Calculated properties

At the PBEsol level, a nanosheet of Al3P2N shows an EA of 2.94 eV.